[DFT-r2SCAN] Co1 Ni1 P2 Ti4 (Pm, #6): unscreened plasma energy of free electrons = 3.11 eV, least unscreened plasma energy over polarisations = 2.27 eV, lowest plasmon = 18.99 eV, sunlight absorbed by an opaque piece = 44 %, daylight through a 10 nm film = 23 %, width of hyperbolic range = 0.00 eV
[DFT-r2SCAN] B2 Ru1 V1 (Pmc2₁, #26): resistivity times mean free path along worst axis = 18.6 ×10⁻¹⁶ Ω m²
[DFT-HSE06] Ag1 Nd1 S3 Sr1 (C2/m, #12) (remark: 4f levels left out): theoretical least direct gap = 1.76 eV
[DFT-r2SCAN] Ga3 La7 N2 (Cmmm, #65): interband ε2 (3 eV) = 8.6, interband ε2 (5 eV) = 7.5